DFT results

When near-interfacial V_O in an amorphous ZrO₂/Al₂O₃ bilayer, both layers amorphous (a-Al₂O₃ side, 4.1 Å from interface 1, site with 3 Al nearest neighbors) is calculated with DFT (r2SCAN) (remark: one site in one model; the glass itself may hold the carrier; includes a wider rearrangement of the stack; not converged with the cell's size; the same calculation in HSE06 missed its lab check), the E(+1/0) − EV, with EV of amorphous ZrO₂ is 3.62 eV.
When V_O–H complex near the a-ZrO₂/a-SiO₂ interface (z = 1.2 Å into amorphous ZrO₂, with z = 0 at interface 1) is calculated with HISS (remark: one site in one model; a metastable level in HSE06; the passivant doesn't stay bonded at the defect; includes a wider rearrangement of the stack; an unsure charge correction; its depth differs with its charge; the same calculation in HSE06 missed its lab check), the E(+3/+2) − EV, with EV of amorphous ZrO₂ is 5.64 eV.